Computed values

ScF3(100) surface at its five-coordinated site, reaction Sc(tfac)2* + F* → Sc vacancy + ScF(tfac)2(g) (tfac = trifluoroacetylacetonate) at a top Sc atom (originally bonded to 5 F), A = 1.62 nm² per surface cell
functional: rev-vdW-DF2//r2SCAN+rVV10
remark: not checked against measurements; a state may be metastable; includes a rearrangement of the surface; the vacancy's form may be peculiar to r2SCAN+rVV10
desorption energy of the etching product: 4.17 eV

Si(CH3)2 adsorbed on η2-CuAl(001) terminated by Al and Cu (axes b < c < a)
functional: RPBE//rev-vdW-DF2
remark: the same calculation in rev-vdW-DF2 missed its lab check
formation energy relative to CH4(g), SiH4(g) and H2(g): 0.75 eV

amorphous oxide of In and Zn in the atomic ratio 1:1, In atom (bonded to 6 O; 3.61 Å from the defect) at interstitial H (charge -1; as H on metal; nearest metals Zn at 1.6 Å, Zn at 1.7 Å, In at 3.3 Å, Zn at 3.5 Å and In at 3.6 Å)
functional: HSE06 on r2SCAN geometries
remark: such values missed their lab check, which had only other elements; a learned potential made the glass; usually not the lowest form at this charge
C_Q (e²qQ/h) of ¹¹⁵In: -189 MHz

interstitial H near the interface of HfO2 on Ge(001), 1.2 Å into the Ge from interface 2, the lower (001) face of Ge against HfO2, bonded to 1 O at charge +1, bonded to 1 O at charge -1
functional: DFT (r2SCAN)
remark: one site in one model; includes a wider rearrangement of the stack; the H stays a proton, with its electrons on the stack's own atoms; its depth differs with its charge; the same calculation in HSE06 missed its lab check
U_eff (q = 0): -0.44 eV

gaseous Ge(GeH3)Cl3, name: trichloro(germyl)germane
functional: binary-encounter-Bethe (BEB) theory on Hartree-Fock orbitals with an ωB97M-V threshold
remark: this method missed its lab check
peak electron-impact TICS: 16.1 Å²

baddeleyite-type hafnium dioxide, defect pair of Ba at the Hf position and Nb at the Hf position, lowest formation energy configuration for each q
functional: DD-r2SCAN
remark: the supercell may bias an open shell's anisotropy; not checked against measurements
biaxial strain coefficient of the formation energy ((001) plane, tensile strain positive) in charge state -2, Fermi energy at the valence-band maximum: -428 meV/%
slope of defect formation energy vs. tensile strain, uniaxial stress along [100], charge -2, Fermi level at the valence band edge: -200 meV/%

the gas-phase protolysis Ti(CH3)Cl3 + N2H4 → Ti(NH2NH)Cl3 + CH4
functional: r2SCAN-D4//ωB97X-D3(BJ)
remark: the same calculation in ωB97M-V missed its lab check on activation energies
ΔH‡ (298 K, singlet path, vs. separated reactants): 4.0 kJ/mol

gaseous WO2(OiPr)2, name: diisopropoxodioxotungsten
functional: G0W0@ωB97X-D3(BJ)//ωB97X-D3(BJ)
remark: not checked against measurements
IE of occupied level 13, numbered from the top with degenerate levels merged: 15.4 eV
IE of occupied level 14, numbered from the top with degenerate levels merged: 16.1 eV
IE of occupied level 15, numbered from the top with degenerate levels merged: 16.9 eV
IE of occupied level 16, numbered from the top with degenerate levels merged: 20.0 eV
IE of occupied level 17, numbered from the top with degenerate levels merged: 22.9 eV
IE of occupied level 18, numbered from the top with degenerate levels merged: 24.9 eV

wurtzite AlN in P63mc, Hf on Al's site next to O on N's site, charge -1, spin 1/2, about Cs symmetry, nucleus: N with 3 Al at 1.86 to 1.89 Å and 1 Hf at 2.09 Å, 2.09 Å from the atom with the most spin, mean of 2 alike
functional: hybrid DFT (HSE06)
isotropic hyperfine parameter A_iso of ¹⁴N: 0.71 MHz
¹⁴N anisotropic hyperfine constant b (A∥ = a + 2b): 1.34 MHz
¹⁴N nuclear quadrupole coupling constant: -0.83 MHz
EFG asymmetry (V_xx − V_yy)/V_zz: 0.53
atomic spin population (Voronoi partitioning): 0.042 electrons
local p-channel spin population (PAW-sphere projection): 0.010 electrons

amorphous oxide of In and Zn in the atomic ratio 1:5, O atom (bonded to 2 In and 3 Zn; 3.89 Å from the defect) at interstitial H (charge +1; as a hydroxyl; nearest metals Zn at 2.3 Å, Zn at 2.4 Å, Zn at 2.5 Å, Zn at 2.6 Å and Zn at 3.1 Å)
functional: DFT (r2SCAN)
remark: such values missed their lab check; a learned potential made the glass
C_Q(¹⁷O): -1.00 MHz
electric-field-gradient (EFG) asymmetry η: 0.65

amorphous oxide of Ga and Zn in the atomic ratio 5:1, O atom (neighbours Ga at 1.84 Å (which has 5 O), Ga at 1.85 Å (3 O), Zn at 2.04 Å (5 O); 3.39 Å from the defect) at an O vacancy with two H 2.3 and 2.4 Å away (charge +1; as H2; the missing O was bonded to 3 Ga; the metals nearest to the vacant site are Ga at 1.7 Å, Ga at 2.6 Å, Ga at 2.8 Å, Ga at 2.9 Å and Ga at 3.4 Å)
functional: DFT (r2SCAN)
remark: not checked against measurements; a learned potential made the glass; this form is never the stable one in HSE06
Fermi contact coupling A_iso of ¹⁷O: -65.2 MHz
principal ¹⁷O hyperfine coupling constant of smallest magnitude: -51.8 MHz
¹⁷O hyperfine principal value (intermediate in magnitude): -52.3 MHz
largest-magnitude principal value of the ¹⁷O hyperfine tensor: -91.6 MHz

all-amorphous HfO2-on-InGaZnO4 stack, interstitial O (charge -2; 1.1 Å into the amorphous InGaZnO4 from the interface; nearest its centre are O at 0.0 Å, Zn at 2.0 Å and Hf at 2.1 Å) in a stack
functional: PBEsol on HSE06 geometries
remark: atoms' shifts narrowly missed their lab check; one small model of the interface; includes a wider rearrangement of the stack; atoms move off their sites
defect-induced initial-state Zn 2p CLS of a single atom at 2.0 Å from the centre of the defect: -0.51 eV
defect-induced initial-state Hf 4f CLS of a single atom at 2.1 Å from the centre of the defect: -0.94 eV
defect-induced initial-state In 3d CLS of a single atom at 2.1 Å from the centre of the defect: -0.36 eV
defect-induced initial-state O 1s CLS of a single atom at 2.6 Å from the centre of the defect: -0.54 eV
defect-induced initial-state O 1s CLS of a single atom at 2.7 Å from the centre of the defect: -0.56 eV
defect-induced chemical shift of the oxygen 1s binding energy (initial state, one atom, lower-valued of 2 environments at 2.9 Å from the defect centre): -1.03 eV

diffusion of the interstitial H along the coincidence interface of RuAl(110) with O-terminated α-quartz SiO2(0001), matched at 10:6 surface cells, rotated by 0°, SiO2 strained by 1.1% and -1%
functional: DFT (PBEsol)
remark: the same calculation in r2SCAN missed its lab check; an idealized interface; some host atoms leave their sites in the lowest form; not relaxed in its magnetic state; the interface was relaxed in a higher electronic state
migration barrier along [001]: 1.16 eV
migration barrier along [1-10]: 0.89 eV
lowest-direction migration energy relative to bulk: 0.71 eV
migration barrier in the easiest direction minus the bulk's, plus the segregation energy: -0.31 eV

MoO2Cl2 on clean Ag(111), non-dissociative adsorption, θ = 0.87 nm⁻²
functional: rev-vdW-DF2
remark: the same calculation in r2SCAN+rVV10 missed its lab check
adsorption energy, defined as E(adsorbate/surface) − E(surface) − E(free adsorbate): -0.52 eV

bare (0001) face of alpha-phase Al2O3, reaction AlCl3(py)* + 3 H* (on O) → Al vacancy holding 3 H + AlCl3(py)(g) (py = pyridine) at a top Al atom (originally bonded to 3 O), A = 1.37 nm² per surface cell
functional: HSE06-D3(BJ)//r2SCAN+rVV10
remark: not checked against measurements; a state may be metastable
desorption energy of the etching product: 2.97 eV

N-on-O substitutional defect near the amorphous SiO2/amorphous InGaZnO4 heterointerface, 0.8 Å into the amorphous InGaZnO4 from interface 1, at a site bonded to 1 Ga + 1 In + 1 Si, Fermi level at the VBM of amorphous InGaZnO4, against N2 molecules and O2 molecules
functional: DFT (r2SCAN)
remark: one site in one model; includes a wider rearrangement of the stack; not converged with the cell's size; an unsure charge correction; not checked against measurements
ΔH_f (q = +5): -1.97 eV
ΔH_f (q = +4): 0.04 eV

gallium mononitride, defect pair of Mn at the Ga position and a Ga vacancy, charge 0, spin 5/2, about Cs symmetry, nucleus: Ga with 4 N at 1.95 Å, 3.19 Å from the atom with the most spin, mean of 2 alike
functional: PBEsol on HSE06 geometries
remark: may be spin-contaminated; not a gapped ground state in this method
C_Q(⁶⁹Ga): -2.22 MHz
atomic spin population (Voronoi partitioning): 0.010 electrons

gallium monoarsenide, Co at the Ga position, charge -1, spin 3/2, about Td symmetry, nucleus: As with 1 Co at 2.42 Å and 3 Ga at 2.43 Å, 2.42 Å from the atom with the most spin, mean of 4 alike
functional: hybrid DFT (HSE06)
remark: the isotropic part lacks core polarization; in a test radical the isotropic part was over 25% off the all-electron value
principal HFCC A(⁷⁵As), smallest in magnitude: 40.4 MHz
intermediate-magnitude principal value of the ⁷⁵As hyperfine tensor: 40.4 MHz
principal HFCC A(⁷⁵As), greatest in magnitude: 45.8 MHz

amorphous silicon nitride with excess silicon and 13 at.% incorporated H (SiN:H, simulated as Si52N56H16), reaction Si-H + H2 → Si-H + H2 of one molecule with one Si-H bond, at one 1.46 Å bond picked as typical, with the attacked Si bonded to 1 H, 2 N and 1 Si, and the leaving H to 1 Si, with the molecule beside it, before it reacts
functional: r2SCAN+rVV10
remark: the glass is a bond-switching model
distance between the attacked Si and the leaving H: 1.46 angstrom
separation between the Si under attack and the incoming molecule's attacking H: 3.24 angstrom
r(attacking H···transferred H): 0.75 angstrom
H(leaving)–H(transferred) distance: 2.98 angstrom

cubic scandium(III) oxide, H in an interstitial position, net magnetization 0 μB (q = +1), 1 μB (q = 0)
functional: hybrid DFT (HSE06)
remark: one charge is never the lowest (negative U); the carrier changes its orbital on the way; one vibration describes it poorly; from an extrapolated curve; such barriers missed their lab check, and real ones can be far lower
E_b,n (classical, CC diagram, q = +1 before capture): 0.98 eV
E_b (Marcus), electron capture, q = +1: 0.92 eV
activation barrier for capture of a hole at charge 0, Marcus model: 0.07 eV

loss of a C atom from CCHCHCCCHCHC* to the Ir(100) surface, leaving CHCHCCCHCHC* + C*
functional: rev-vdW-DF2
remark: not checked against measurements
energy of reaction with all species adsorbed separately: -0.45 eV

dissociation of SiBr3Cl* into SiBr2Cl* and Br* on the Si-terminated HfSi(210) surface (lattice parameters b < c < a)
functional: r2SCAN+rVV10//rev-vdW-DF2
remark: the same calculation in rev-vdW-DF2 missed its lab check
E_a from the adsorbed reactant: 0.21 eV
energy of the activated complex relative to the reactant in the gas phase: -0.66 eV

amorphous oxide of In and Zn in the atomic ratio 1:2, In atom (bonded to 5 O; to 6 O without the defect; 2.71 Å from the defect) at an O vacancy (charge 0; the missing O was bonded to 3 In and 2 Zn; nearest metals Zn at 1.6 Å, In at 1.9 Å, In at 2.4 Å, Zn at 2.4 Å and In at 2.7 Å)
functional: DFT (r2SCAN)
remark: such values missed their lab check, which had only other elements; a learned potential made the glass; includes a lasting rearrangement of the glass
C_Q (e²qQ/h) of ¹¹⁵In: -295 MHz
electric-field-gradient (EFG) asymmetry η: 0.86

amorphous In-Ga-Zn oxide (In:Ga:Zn = 1:4:1), O atom (bonded to 2 Ga and 1 Zn; 3.07 Å from the defect) at interstitial H (charge -1; as a hydroxyl; nearest metals Zn at 2.3 Å, Ga at 2.3 Å, In at 2.5 Å, Ga at 2.8 Å and Ga at 3.0 Å)
functional: DFT (r2SCAN)
remark: not checked against measurements; a learned potential made the glass; metals trap two of the electrons, and in HSE06 such forms are almost never as stable as charge +1; without the cell's charged background, about 0.2 eV higher per unit of positive charge; with the core hole its sign may differ
O 1s XPS binding energy shift (initial-state approximation) referenced to the mean of all O sites in the defect-free film: 0.02 eV
initial-state O 1s core-level shift (CLS) from the same atom's binding energy in the pristine structure: -0.05 eV

bare rutile TiO2(110), F atom (in F4Mo; bonded to Mo; F-Mo 1.85 Å; one of 2 alike) of reacted MoF6 (split into F4MoO (with O from the slab, on O and Ti) and 2 × F (on Ti)), coverage 0.87 per nm²
functional: PBEsol ΔSCF on r2SCAN+rVV10 geometries
remark: not checked against measurements; other products may be lower
chemical shift ΔE_b of the fluorine 1s binding energy relative to fluorine bonded to molybdenum in MoF6 vapour: -3.00 eV

interstitial B beneath the Al-terminated (110) surface of γ-TiAl, indices of the four-atom cell, 1.5 B atoms/nm², most stable site 2.15 to 5 Å deep
functional: RPBE on rescaled rev-vdW-DF2 geometries
remark: the same calculation in rev-vdW-DF2 missed its lab check on pure metals
ΔE_abs for BH3(g) → B(abs) + 3/2 H2(g) (negative if exothermic): -0.61 eV
energy relative to adsorbed B: -0.44 eV

hexagonal lanthanum(III) oxide, defect pair of Ge at the La position and Si at the La position, charge -1, spin 1/2, about C1 symmetry, nucleus: La with 7 O at 2.36 to 2.80 Å, 3.41 Å from the atom with the most spin
functional: DD-PBE0 on HSE06 geometries
remark: this charge is never the stable one; the isotropic part lacks core polarization
¹³⁹La Fermi contact hyperfine coupling: -9.44 MHz
anisotropic ¹³⁹La hyperfine coupling constant b (A∥ = a + 2b): 3.04 MHz

Al-Sc compound Al2Sc in #227, defect pair of N in an interstitial position and a Sc vacancy
functional: RPBE + defect scattering theory
remark: not checked against measurements; only metastable, as the same atoms are lower as a pair
specific residual resistivity (dilute limit): 45.4 μΩ cm per at.%

adsorbed CHOH on Rh(111) bearing 1.3 preadsorbed 1,1,1,5,5,5-hexafluoroacetylacetonate (hfac) groups per nm², 1.57 nm² cell, hfac: hexafluoroacetylacetonate
functional: RPBE//rev-vdW-DF2
remark: the same calculation in rev-vdW-DF2 missed its lab check on clean surfaces; the clean surface's cell may differ in width
adsorption energy difference from the bare surface (positive if weaker): 0.03 eV

elementary step MoO2Br2(ads) + SiH3(ads) → MoO2Br(ads) + SiH3Br(ads) on Mo/Si-terminated tetragonal MoSi2(110)
functional: harmonic transition-state theory on r2SCAN+rVV10//rev-vdW-DF2
remark: the same calculation in rev-vdW-DF2 missed its lab check on barriers; close to its periodic image, so may depend on the cell's size
200 °C forward rate constant per site at unit coverages, log10(k/s⁻¹): 4.6
300 °C forward rate constant per site at unit coverages, log10(k/s⁻¹): 6.1
400 °C forward rate constant per site at unit coverages, log10(k/s⁻¹): 7.2
log10 of the reverse rate coefficient in s⁻¹ per surface site at 300 °C, for unit coverages of the reacting species: 7.8

In2O3 (amorphous), In atom (bonded to 5 O at 2.07 to 2.32 Å), quenched, defect-free, sample ID 5
functional: DFT (r2SCAN)
remark: such values missed their lab check, which had only other elements; a learned potential made the glass; the sign means little, as η is near 1
C_Q (e²qQ/h) of ¹¹⁵In: 97 MHz
electric-field-gradient (EFG) asymmetry η: 0.95

a-In-Ga-Zn-O (In:Ga:Zn = 4:2:3) containing an O_i defect, at a site where it rests at charge 0 as a peroxide ion, with O bonded to In at 2.14 Å, In at 2.25 Å, In at 2.34 Å, and O bonded to In at 2.15 Å
functional: DFT (r2SCAN)
remark: a learned potential made the glass; not checked against measurements, and a related check on crystals missed; a single hole may be bound too weakly; one site in one model; includes a lasting rearrangement of the glass
correlation energy U: -0.39 eV